Q: What does r2SCAN+rVV10 give for polar orthorhombic (Pca21) ZrO2 with Ga on 6.25% of the cation sites, Sc on 6.25% of the cation sites and compensating vacancies on 3.12% of the O sites (stress-free, one quasi-random Zr28Ga2Sc2O62 cell, single domain, axis 1 the long one and 3 along the polarization as counted from fluorite) (remark: not checked against measurements; the polar phase is strongly distorted; uncertain, as one strain is very soft)?
A: The piezoelectric strain coefficient d31 is -0.4 pm/V, the piezoelectric strain coefficient d32 is -7.0 pm/V, the piezoelectric strain coefficient d15 is -2.3 pm/V and the piezoelectric strain coefficient d24 is 16.1 pm/V.

Q: What does DFT (PBEsol) give for Y–Si co-doped polar o-phase ZrO2 (Pca2_1) with Y on 6.25% and Si on 3.12% of cation sites, compensated by vacancies on 1.56% of O sites (σ = 0, Zr29Y2SiO63 SQS (one configuration), monodomain, direction 1 = longest axis, direction 3 = +P defined from the fluorite structure) (remark: not checked against measurements)?
A: The piezoelectric strain coefficient d31 is 0.6 pm/V, the piezoelectric strain coefficient d32 is -3.0 pm/V, the piezoelectric strain coefficient d15 is 2.8 pm/V and the piezoelectric strain coefficient d24 is 14.8 pm/V.

Q: What does r2SCAN+rVV10 give for Pca2₁ ZrO2 with Sc on 9.38% and V on 9.38% of the cation sites (σ = 0, Zr26Sc3V3O64 SQS (one configuration), monodomain, direction 1 = longest axis, direction 3 = +P defined from the fluorite structure) (remark: not checked against measurements)?
A: The piezoelectric strain coefficient d31 is -2.2 pm/V, the piezoelectric strain coefficient d32 is -1.8 pm/V, the piezoelectric strain coefficient d15 is 7.6 pm/V and the piezoelectric strain coefficient d24 is 5.0 pm/V.

Task: estimate the HSE06 hybrid DFT result for Sb-doped wurtzite GaN with Sb on 4.17% of cation sites (zero external stress, random alloy modelled by one Ga46Sb2N48 SQS, no domain walls) (remark: the same calculation in r2SCAN+rVV10 missed its lab check).
Answer: piezoelectric strain coefficient d31 -1.1 pm/V and piezoelectric strain coefficient d15 -2.8 pm/V

Q: What does r2SCAN meta-GGA give for wurtzite AlN alloyed with Li and Ta at 16.7% and 16.7% of the cation sites, respectively (zero external stress, random alloy modelled by one Al32Li8Ta8N48 SQS, no domain walls) (remark: the same calculation in r2SCAN+rVV10 missed its lab check; uncertain, as one strain is very soft)?
A: The piezoelectric strain coefficient d31 is -8.7 pm/V and the piezoelectric strain coefficient d15 is -0.9 pm/V.

Task: estimate the DFT-LDA result for polar Pca2₁ ZrO2 containing Sc on 12.5% of cation sites together with compensating O-site vacancies on 3.12% of O sites (σ = 0, Zr28Sc4O62 SQS (one configuration), monodomain, direction 1 = longest axis, direction 3 = +P defined from the fluorite structure) (remark: not checked against measurements; the polar phase is strongly distorted).
Answer: piezoelectric strain coefficient d31 19.1 pm/V, piezoelectric strain coefficient d32 -9.4 pm/V, piezoelectric strain coefficient d15 8.4 pm/V and piezoelectric strain coefficient d24 22.2 pm/V

Q: What does r2SCAN meta-GGA give for Sc-doped wurtzite AlN with Sc on 45.8% of cation sites (zero external stress, random alloy modelled by one Al26Sc22N48 SQS, no domain walls) (remark: uncertain, as one strain is very soft)?
A: The piezoelectric strain coefficient d31 is -19.1 pm/V and the piezoelectric strain coefficient d15 is -1.6 pm/V.

Q: What does HSE06 hybrid DFT give for wurtzite GaN alloyed with Li and P at 8.33% and 8.33% of the cation sites, respectively (zero external stress, random alloy modelled by one Ga40Li4P4N48 SQS, no domain walls) (remark: the same calculation in r2SCAN+rVV10 missed its lab check)?
A: The piezoelectric strain coefficient d31 is -1.3 pm/V and the piezoelectric strain coefficient d15 is -2.7 pm/V.

Task: estimate the DFT (PBEsol) result for polar orthorhombic (Pca21) Hf0.5Zr0.5O2 with Sc on 18.8% of the cation sites and compensating vacancies on 4.69% of the O sites (stress-free, one quasi-random Hf13Zr13Sc6O61 cell, single domain, axis 1 the long one and 3 along the polarization as counted from fluorite) (remark: not checked against measurements; the polar phase is strongly distorted; a more distorted form of the stress-free polar phase is lower; uncertain, as one strain is very soft).
Answer: piezoelectric strain coefficient d31 4.5 pm/V, piezoelectric strain coefficient d32 -3.2 pm/V, piezoelectric strain coefficient d15 8.2 pm/V and piezoelectric strain coefficient d24 15.9 pm/V

Task: estimate the DFT-LDA result for polar o-Hf0.5Zr0.5O2 with 12.5% of the cations replaced by Ti (σ = 0, Hf14Zr14Ti4O64 SQS (one configuration), monodomain, direction 1 = longest axis, direction 3 = +P defined from the fluorite structure) (remark: not checked against measurements; uncertain, as one strain is very soft).
Answer: piezoelectric strain coefficient d31 -3.7 pm/V, piezoelectric strain coefficient d32 -2.4 pm/V, piezoelectric strain coefficient d15 -4.4 pm/V and piezoelectric strain coefficient d24 9.9 pm/V

Task: estimate the DFT (PBEsol) result for polar o-HfO2 with 12.5% of the cations replaced by Te (σ = 0, Hf28Te4O64 SQS (one configuration), monodomain, direction 1 = longest axis, direction 3 = +P defined from the fluorite structure) (remark: not checked against measurements).
Answer: piezoelectric strain coefficient d31 -3.6 pm/V, piezoelectric strain coefficient d32 -1.5 pm/V, piezoelectric strain coefficient d15 -4.2 pm/V and piezoelectric strain coefficient d24 6.2 pm/V

Q: What does HSE06 hybrid DFT give for polar orthorhombic (Pca21) Hf0.5Zr0.5O2 with Y on 12.5% of the cation sites, Ce on 6.25% of the cation sites and compensating vacancies on 3.12% of the O sites (stress-free, one quasi-random Hf13Zr13Y4Ce2O62 cell, single domain, axis 1 the long one and 3 along the polarization as counted from fluorite) (remark: not checked against measurements; the polar phase is strongly distorted; a more distorted form of the stress-free polar phase is lower)?
A: The piezoelectric strain coefficient d31 is 1.6 pm/V, the piezoelectric strain coefficient d32 is -1.2 pm/V, the piezoelectric strain coefficient d15 is 2.4 pm/V and the piezoelectric strain coefficient d24 is 11.6 pm/V.

Task: estimate the r2SCAN+rVV10 result for Gd–Ge co-doped polar o-phase ZrO2 (Pca2_1) with Gd on 12.5% and Ge on 6.25% of cation sites, compensated by vacancies on 3.12% of O sites (σ = 0, Zr26Gd4Ge2O62 SQS (one configuration), monodomain, direction 1 = longest axis, direction 3 = +P defined from the fluorite structure) (remark: not checked against measurements; the polar phase is strongly distorted).
Answer: piezoelectric strain coefficient d31 6.1 pm/V, piezoelectric strain coefficient d32 -2.7 pm/V, piezoelectric strain coefficient d15 2.4 pm/V and piezoelectric strain coefficient d24 11.9 pm/V

Task: estimate the DFT-LDA result for polar orthorhombic (Pca21) ZrO2 with Gd on 12.5% of the cation sites, Si on 6.25% of the cation sites and compensating vacancies on 3.12% of the O sites (stress-free, one quasi-random Zr26Gd4Si2O62 cell, single domain, axis 1 the long one and 3 along the polarization as counted from fluorite) (remark: not checked against measurements; the polar phase is strongly distorted).
Answer: piezoelectric strain coefficient d31 4.1 pm/V, piezoelectric strain coefficient d32 -1.7 pm/V, piezoelectric strain coefficient d15 4.9 pm/V and piezoelectric strain coefficient d24 13.0 pm/V

Task: estimate the DFT (PBEsol) result for wurtzite AlN alloyed with Ca and Si at 16.7% and 16.7% of the cation sites, respectively (zero external stress, random alloy modelled by one Al32Ca8Si8N48 SQS, no domain walls) (remark: the same calculation in r2SCAN+rVV10 missed its lab check).
Answer: piezoelectric strain coefficient d31 -3.0 pm/V and piezoelectric strain coefficient d15 -4.5 pm/V